Simulation summary

With HISS+SOC, we obtain for Al₃Cu₂CoZrScLi (Pm, #6) (remark: doubtful: the cell and its end members may not have kept one structure) a ΔH_mix relative to Sc₂ZrCoCu₂Al₃ (Amm2) and Li₂ZrCoCu₂Al₃ (Amm2) of 44.07 meV atom⁻¹.